Computed values

Ga$_{8}$PGeAs$_{5}$Sb [No. 1] (distant pair) was studied in DFT (r2SCAN), where its unit-cell parameter a equals 8.014 Å, its length of lattice vector b equals 8.023 Å, its c-axis lattice parameter equals 13.49 Å and its minimum Ge–Ge separation equals 6.963 Å.

Within DFT (r2SCAN), Si incorporated on the As sublattice in Rb$_{2}$KAs [No. 194] (substitution level 1/8) is found to have a unit-cell parameter a of 5.910 Å, a c-axis lattice parameter of 10.91 Å, an average bond length at the dopant site (11 nearest neighbors) of 3.747 Å and a relative change in volume per atom of 1.447 %.

CaMgIn [No. 62] was studied in DFT (r2SCAN), where its unit-cell parameter a equals 7.779 Å, its length of lattice vector b equals 4.850 Å, its c-axis lattice parameter equals 8.755 Å, its ρ equals 3.604 g/cm3, its average nearest-neighbor distance equals 3.068 Å and its shortest interatomic distance equals 2.917 Å.

Within DFT (r2SCAN), CaYPt$_{2}$ [No. 123] is found to have a unit-cell parameter a of 3.488 Å and a c-axis lattice parameter of 6.945 Å.

Within DFT (r2SCAN), Ta incorporated on the Sn sublattice in stannite Ag$_{2}$ZnSnS$_{4}$ (substitution level 1/4) is found to have a unit-cell parameter a of 5.503 Å, a c-axis lattice parameter of 12.04 Å, an average bond length at the dopant site (4 nearest neighbors) of 2.327 Å and a relative change in volume per atom of -0.413 %.

Na incorporated on the Mg sublattice in MgPt$_{3}$O$_{6}$ [No. 65] (substitution level 1/6) was studied in DFT (r2SCAN), where its unit-cell parameter a equals 7.132 Å, its length of lattice vector b equals 9.972 Å, its c-axis lattice parameter equals 3.159 Å, its average bond length at the dopant site (8 nearest neighbors) equals 2.376 Å and its relative change in volume per atom equals 0.279 %.

W incorporated on the Ti sublattice in perovskite YTiO$_{3}$ [No. 62] (substitution level 1/8) was studied in DFT (r2SCAN), where its unit-cell parameter a equals 5.746 Å, its length of lattice vector b equals 7.608 Å, its c-axis lattice parameter equals 5.304 Å, its average bond length at the dopant site (6 nearest neighbors) equals 2.080 Å and its relative change in volume per atom equals 0.794 %.

Within DFT (r2SCAN), Ge incorporated on the Te sublattice in HgTe [No. 154] (16.7% Ge substitution) is found to have a unit-cell parameter a of 4.609 Å, a c-axis lattice parameter of 9.878 Å, an average bond length at the dopant site (2 nearest neighbors) of 2.583 Å and a relative change in volume per atom of -4.407 %.

Within DFT (r2SCAN), RuPd$_{3}$Ge$_{4}$ [No. 6] is found to have a unit-cell parameter a of 5.803 Å, a length of lattice vector b of 3.347 Å, a c-axis lattice parameter of 6.467 Å, a ρ of 9.398 g/cm3, an average nearest-neighbor distance of 2.480 Å and an angle between the a and c axes of the conventional cell of 90.05 °.

Within DFT (r2SCAN), Nb incorporated on the Ti sublattice in TiV$_{2}$Sn [No. 131] (12.5% Nb substitution) is found to have a unit-cell parameter a of 5.077 Å, a c-axis lattice parameter of 4.951 Å and a relative change in volume per atom of 0.384 %.

Pt substituting for Ag (site 2 of 4) in Ag7Cu2 [P-3m1] (1 in 28) was studied in DFT (r2SCAN), where its unit-cell parameter a equals 2.858 Å, its c-axis lattice parameter equals 20.39 Å, its average bond length at the dopant site (12 nearest neighbors) equals 2.802 Å and its relative change in volume per atom equals -0.421 %.

K$_{2}$YSbS$_{4}$ [No. 10] was studied in DFT (r2SCAN), where its unit-cell parameter a equals 7.051 Å, its length of lattice vector b equals 4.041 Å and its c-axis lattice parameter equals 7.658 Å.

Within DFT (r2SCAN), Co incorporated on the Ni sublattice in Na$_{2}$NiFeF$_{7}$ [No. 74] (substitution level 1/4) (remark: not the ground state) is found to have a unit-cell parameter a of 7.195 Å, a length of lattice vector b of 10.26 Å, a c-axis lattice parameter of 7.455 Å, an average bond length at the dopant site (6 nearest neighbors) of 1.990 Å and a relative change in volume per atom of 0.424 %.

Zn incorporated on the Cd sublattice in Ag$_{2}$CdSnSe$_{4}$ [No. 6] (substitution level 1/4) was studied in DFT (r2SCAN), where its unit-cell parameter a equals 7.035 Å, its length of lattice vector b equals 4.189 Å, its c-axis lattice parameter equals 7.545 Å, its average bond length at the dopant site (4 nearest neighbors) equals 2.453 Å and its relative change in volume per atom equals -1.691 %.

Sc6PdSi2 [P31m] was studied in DFT (r2SCAN), where its unit-cell parameter a equals 7.342 Å and its c-axis lattice parameter equals 3.949 Å.

Within r2SCAN+D3(BJ), MoReS$_{3}$Te [No. 6] is found to have a unit-cell parameter a of 5.594 Å, a length of lattice vector b of 3.220 Å, a c-axis lattice parameter of 6.742 Å and an angle between the a and c axes of the conventional cell of 104.2 °.